Within r2SCAN+rVV10, amorphous Zr50Hf30La20 oxide (remark: a learned potential made the glass; this method failed its lab check; its conductivities tend to be low) is found to have an AF thermal conductivity at 300 K of 0.871 W m-1 K-1 and a Dth at 300 K of 0.357 mm²/s. Within r2SCAN+rVV10, In–Al–Ga–Si–O glass (20.9 at.% In, 11.9 at.% Al, 4.3 at.% Ga, 2.4 at.% Si and 60.5 at.% O) (remark: a learned potential made the glass; this method failed its lab check; its conductivities tend to be low) is found to have an AF thermal conductivity at 300 K of 0.784 W m-1 K-1 and a Dth at 300 K of 0.319 mm²/s. Sn–In–Zr–Zn–O glass (13.3 at.% Sn, 12.9 at.% In, 6.3 at.% Zr, 4.4 at.% Zn and 63 at.% O) was studied in r2SCAN+rVV10 (remark: a learned potential made the glass; this method failed its lab check; its conductivities tend to be low), where its AF thermal conductivity at 300 K equals 0.834 W m-1 K-1 and its Dth at 300 K equals 0.333 mm²/s. GePSe glass (atomic ratio Ge:P:Se = 21:9:70) was studied in r2SCAN+rVV10 (remark: a learned potential made the glass; this method failed its lab check; its conductivities tend to be low), where its AF thermal conductivity at 300 K equals 0.141 W m-1 K-1 and its Dth at 300 K equals 0.111 mm²/s. amorphous Hf88Al12 oxynitride with 50% N was studied in r2SCAN+rVV10 (remark: a learned potential made the glass; this method failed its lab check; its conductivities tend to be low), where its AF thermal conductivity at 300 K equals 0.803 W m-1 K-1 and its Dth at 300 K equals 0.328 mm²/s. Within r2SCAN+rVV10, GeSbTeSe glass (atomic ratio Ge:Sb:Te:Se = 11:43:21:25) (remark: a learned potential made the glass; this method failed its lab check; its conductivities tend to be low) is found to have an AF thermal conductivity at 300 K of 0.158 W m-1 K-1 and a Dth at 300 K of 0.125 mm²/s. Within r2SCAN+rVV10, SiCN:H glass (13 at.% Si, 58 at.% C, 6 at.% N and 23 at.% H, 2.253 g/cm3) (remark: a learned potential made the glass; this method failed its lab check; its conductivities tend to be low) is found to have an AF thermal conductivity at 300 K of 1.13 W m-1 K-1 and a Dth at 300 K of 0.604 mm²/s. Within r2SCAN+rVV10, Al–Li–Ti–O glass (28.3 at.% Al, 8.5 at.% Li, 5.5 at.% Ti and 57.7 at.% O) (remark: a learned potential made the glass; this method failed its lab check; its conductivities tend to be low) is found to have an AF thermal conductivity at 300 K of 1.38 W m-1 K-1 and a Dth at 300 K of 0.544 mm²/s. AsSe glass (atomic ratio As:Se = 29:71) was studied in r2SCAN+rVV10 (remark: a learned potential made the glass; this method failed its lab check; its conductivities tend to be low), where its AF thermal conductivity at 300 K equals 0.144 W m-1 K-1 and its Dth at 300 K equals 0.109 mm²/s. amorphous In76Si13Sn6W5 oxide was studied in r2SCAN+rVV10 (remark: a learned potential made the glass; this method failed its lab check; its conductivities tend to be low), where its AF thermal conductivity at 300 K equals 0.694 W m-1 K-1 and its Dth at 300 K equals 0.292 mm²/s. AsSbTeSe glass (atomic ratio As:Sb:Te:Se = 28:8:40:24) was studied in r2SCAN+rVV10 (remark: a learned potential made the glass; this method failed its lab check; its conductivities tend to be low), where its AF thermal conductivity at 300 K equals 0.137 W m-1 K-1 and its Dth at 300 K equals 0.109 mm²/s. Within r2SCAN+rVV10, Si–Zr–O–N glass (31.6 at.% Si, 3.9 at.% Zr, 51.6 at.% O and 12.9 at.% N) (remark: a learned potential made the glass; this method failed its lab check; its conductivities tend to be low) is found to have an AF thermal conductivity at 300 K of 0.888 W m-1 K-1 and a Dth at 300 K of 0.478 mm²/s. Within r2SCAN+rVV10, amorphous Si85P15 oxide (remark: a learned potential made the glass; the cells have voids; this method failed its lab check; its conductivities tend to be low) is found to have an AF thermal conductivity at 300 K of 0.896 W m-1 K-1 and a Dth at 300 K of 0.539 mm²/s. Within r2SCAN+rVV10, GeSiSe glass (atomic ratio Ge:Si:Se = 5:14:81) (remark: a learned potential made the glass; this method failed its lab check; its conductivities tend to be low) is found to have an AF thermal conductivity at 300 K of 0.124 W m-1 K-1 and a Dth at 300 K of 0.100 mm²/s. amorphous As40S35Te25 was studied in r2SCAN+rVV10 (remark: a learned potential made the glass; this method failed its lab check; its conductivities tend to be low), where its AF thermal conductivity at 300 K equals 0.143 W m-1 K-1 and its Dth at 300 K equals 0.108 mm²/s. Within r2SCAN+rVV10, Zn–Sn–O glass (21.5 at.% Zn, 19 at.% Sn and 59.5 at.% O) (remark: a learned potential made the glass; this method failed its lab check; its conductivities tend to be low) is found to have an AF thermal conductivity at 300 K of 0.819 W m-1 K-1 and a Dth at 300 K of 0.312 mm²/s.